Simulation summary

Fe2Pu3N6 (I4/mmm)
functional: r2SCAN
mean atomic volume: 11.8 A^3/atom